Calculated properties

According to r²SCAN+rVV10, the band of the O-H stretch of weakly hydrogen-bonded OH bonded to Si (the higher in wavenumber of 2 such; one mode per cell) at the reacting site before the step O-HfCl3* + NH3 → O-HfCl2(NH2)* + HCl (earlier: HfCl4 binds at O-H and loses Cl as HCl) on α-cristobalite SiO2(101) with 4.9 single silanols per nm² (1.6 nm² cell) has an average length of the stretching bonds of 0.963 Å, a Cartesian force constant of the bonded pair projected onto the bond axis of 49.5 eV/Å² and a hydrogen-bonded H···O separation of 2.48 Å. According to rev-vdW-DF2, the band of the antisymmetric N-H stretch of hydrogen-bonded NH2 bonded to Si (one mode per cell) at the reacting site before the step N-MoF5* + NH3 → N-MoF4(NH2)* + HF (earlier: MoF6 binds at N-H and loses F as HF; one surface proton had also moved) on β-phase Si3N4 (0001) surface with areal densities of 6.0 NH2/nm² and 6.0 NH/nm² (1.5 nm² cell) has an average length of the stretching bonds of 1.022 Å. According to PBEsol, the band of the Si-N stretch of N bonded to three Al and Si (mixed with the skeletal bend at Al bonded to four N; one mode per cell) at the reacting site after the step SiMe3(NMe2) → SiMe3* + NMe2* on bare AlN(10-10) (0.9 nm² cell) (remark: the product may have lower forms) has an average length of the stretching bonds of 1.788 Å. At the rev-vdW-DF2 level, the band of the symmetric Si-H stretch of SiH3 bonded to Ge (one mode per cell) at the reacting site after the step SiH3CH3(g) → SiH3* + CH3* (at neighbouring atoms of two dimers in one row (bare Ge and bare Ge)) on otherwise hydrogen-saturated 2×1 silicon (001) surface (2.4 nm² cell) (remark: the product may have lower forms) shows an average length of the stretching bonds of 1.496 Å. According to r²SCAN+rVV10, the band of the Al-O stretch of OH bonded to two Al (mixed with the bend of OH bonded to two Al; 2 modes per cell) at the reacting site after the step O-H* + O-MoF5* → (O)2MoF4* + HF (earlier: MoF6 binds at O-H and loses F as HF) on hydroxyl-covered (0001) face of alpha-Al2O3 with 15.3 bridged OH groups/nm² (1.4 nm² cell) (remark: the product may have lower forms) has an average length of the stretching bonds of 1.796 Å and a Cartesian force constant of the bonded pair projected onto the bond axis of 12.4 eV/Å². At the rev-vdW-DF2 level, the band of the Ge-H stretch of GeH bonded to three Si (mixed with the Ge-H stretch of GeH bonded to Ge and two Si; one mode per cell) on (2×1)-reconstructed Si0.5Ge0.5(100) surface with each dimer atom capped by a single H (1.2 nm² cell) (remark: one random arrangement of the alloy) shows an average length of the stretching bonds of 1.554 Å. According to PBEsol, the band of the C-C stretch of CH3 bonded to C (mixed with the rock of CH3 bonded to C; skeletal bend at S bonded to C and three Ru; one mode per cell) at the reacting site after the step EtSH → SEt* + H* (EtSH dissociates at a bond to H) on pristine Ru(0001) slab (1.0 nm² cell) (remark: the product may have lower forms) has an average length of the stretching bonds of 1.510 Å. According to PBEsol, the band of the Si-H stretch of SiH3 bonded to Ge (one mode per cell) at the reacting site before the step SiH3* → SiH* + H2(g) (at two bonded surface atoms (Ge-SiH3 and Ge-H)) on Ge(110) covered with hydrogen except at the reacting site (1.4 nm² cell) has an average length of the stretching bonds of 1.496 Å. According to PBEsol, the band of the symmetric C-H stretch of CH3 bonded to Si (the higher in wavenumber of 2 such; one mode per cell) at the reacting site after the step O-H* + SiMe2(NMe2)2 → O-SiMe2(NMe2)* + HNMe2 on hydroxylated m-HfO2(-111) surface (OH coverage: 2.3 nm⁻² terminal, 2.3 nm⁻² bridging) (1.3 nm² cell) (remark: the product may have lower forms) has an average length of the stretching bonds of 1.104 Å.